Computed values

crystal & space group & system & method & remark & result \\
\hline
RbKHgO$_2$ & I4mm & uniaxial [001] strain of +1.2% & PBE0@PBE & - & calculated lowest direct bandgap 4.249 eV \\
LiLaTi$_2$O$_6$ & Pmm2 & - & PBE+U & doubtful & conduction-band effective mass 0.89 m_e \\
Hf$_2$ZrO$_6$ & P-3m1 & pressurized to 10 GPa & HSE06@PBE & - & calculated band gap E$_g$ 5.63 eV \\
YScInN$_3$ & P3m1 & - & PBE+rVV10L & - & volume 13.0 A^3/atom \\